ordered Mg0.75Zn0.25O (Pm-3m), put: acceptor, on: cation, density: 19, kelvin: 700, level: hse06-edges
functional: py-sc-fermi, on r2SCAN's energies with HSE06's band edges
base-10 logarithm of the hole carrier concentration per cubic centimeter at 700 K: 19.0
Fermi level position above the valence band edge at 700 K: 0.30 eV

AgAuSc2O4 (Pbcm), put: acceptor, on: anion, density: 19, kelvin: 700, level: hse06-edges
functional: py-sc-fermi, on r2SCAN+rVV10's energies with HSE06's band edges
remark: for the dopant alone
base-10 logarithm of the hole carrier concentration per cubic centimeter at 700 K: 17.1
Fermi level position above the valence band edge at 700 K: 0.55 eV

NiAs-type BaO, put: acceptor, on: cation, density: 19, kelvin: 700, level: hse06-edges
functional: py-sc-fermi, on r2SCAN's energies with HSE06's band edges
base-10 logarithm of the hole carrier concentration per cubic centimeter at 700 K: 17.3
Fermi level position above the valence band edge at 700 K: 0.46 eV

AgBe2AlO4 (P-3m1), put: acceptor, on: anion, density: 19, kelvin: 700, level: hse06-edges
functional: py-sc-fermi, on r2SCAN+rVV10's energies with HSE06's band edges
base-10 logarithm of the hole carrier concentration per cubic centimeter at 700 K: 11.4
Fermi level position above the valence band edge at 700 K: 1.34 eV